Calculated properties

DFT (PBEsol) predicts that monoclinic Sn$_3$S$_2$Se (space group P2/m, no. 10) has an energy of formation of -0.45 eV per atom.

DFT (LDA) gives tetragonal RbMnTe$_2$ (space group I$\bar{4}$m2, no. 119) (-1.5% biaxial strain in the (001) plane) (remark: doubtful) an energy relative to the unstrained cell of 0.287 meV/atom.

DFT (PBEsol) gives δ′-NbN (space group P6$_3$/mmc, no. 194) a lowest optical phonon at the zone centre (negative if imaginary) of 176.0 cm⁻¹.

PET-OMat-S+D3(BJ) (machine-learned potential) gives monoclinic Y$_6$ScGaN$_8$ (space group C2/m, no. 12) a shear modulus (Hill average) of 102.9 GPa and a Young's modulus (Hill average) of 255.8 GPa.

DFT (LDA) gives monoclinic Al$_2$B$_4$N$_3$P$_3$ (space group Cm, no. 8) (remark: doubtful: it includes the strain energy of another functional's geometry) an energy of formation of -0.53 eV per atom.

DFT (r2SCAN) predicts that HfGeO4 (space group Pmmm) (at 5 GPa) has a lattice constant a of 3.040 Å, a lattice constant b of 6.501 Å, a lattice constant c of 6.554 Å, a density of 8.080 g/cm³, a mean distance to the nearest neighbour of 1.944 Å and a mean distance from the Ge site to its 6 nearest neighbours of 1.950 Å.

MACE-MPA-0 (machine-learned potential) gives ZrWC2 (space group Pmm2) (-2% uniaxial strain along [001]) an energy relative to the unstrained cell of 5.645 meV/atom and a uniaxial stress, positive in tension of -7.852 GPa.

SCAN predicts that cubic TiSiO$_4$ (space group F$\bar{4}$3m, no. 216) has a mean electron mass of 4.01 electron masses.

DFT (PBEsol) gives Ca3TiCAs2 (space group P-6m2) (remark: not the ground state) a net moment of 0.17 μB per atom.

DFT (PBE) gives tetragonal Ba$_2$TaSnO$_6$ (space group P4/mmm, no. 123) (remark: doubtful) a density of states within about 0.2 eV of the Fermi level of 0.101 states/eV per atom.

GFN1-xTB (tight binding) predicts that monoclinic WMoS$_3$Se (space group Cm, no. 8) (-3% biaxial strain in the (100) plane) (remark: doubtful: it relaxed to a cell whose proportions differ from the given one's by over 8%) has a mean electron mass of 0.86 electron masses.

DFT (PBE) predicts that rhombohedral CdSnP$_2$ (space group R3m, no. 160) (+0.75% uniaxial strain along [0001]) has a volume of 27.1 Å³ per atom.

DFT (LDA) gives tetragonal ordered Si$_{0.5}$Sn$_{0.5}$ (space group I$\bar{4}$m2, no. 119) (at 6 GPa) a density of states within about 0.2 eV of the Fermi level of 0.388 states/eV per atom and a mean Fermi velocity of 12.64 10⁵ m/s.

DFT (PBE) predicts that hexagonal Li$_2$HfMoO$_4$ (space group P$\bar{6}$m2, no. 187) has an energy of formation of -2.14 eV per atom.

DFT (PBEsol) gives Ge15Si (space group Pm) (-4.5% uniaxial strain along [010], other dimensions held) a uniaxial stress, positive in tension of -7.008 GPa.

DFT (PBE) predicts that orthorhombic Li$_2$SiO$_3$ (space group Cmc2$_1$, no. 36) (-2.4% biaxial strain in the (100) plane) has a hole mass (harmonic mean over directions) of 2.161 m_e.